DFT results

1. (100) orthorhombic WMo surface (space group Cmmm, orthorhombic), 9.5-Å-thick slab: DFT (PBE) mean distance to the nearest neighbour 2.664 Å, distance between the film's outermost nuclei 7.639 Å, shortest distance between two atoms 2.632 Å
2. (100) monoclinic yttrium orthotantalate surface (space group P2₁, monoclinic), 10.3-Å-thick slab: RPBE calculated band gap 3.08 eV [experiment: bulk YTaO4 (phase not stated): optical gap 5.0 eV (luminescence excitation spectrum)]
3. (010) oP10-iron tetraboride surface, 5.3-Å-thick slab: DFT (PBEsol) work function 5.90 eV
4. monoclinic GaAl₃S₆ (space group Cm, monoclinic): PET-MAD-S 1.6 (machine-learned potential) volume 18.9 Å³/atom